DFT results

Formula, Symmetry, System, Method, Result
tetragonal Ca₂Cd₆SiGe, P4mm, -2.4% uniaxial strain along [001], PBE, calculated band gap 0.0 eV
orthorhombic NbVN₂, Pmm2, -, r2SCAN, V/N 10 Å³/atom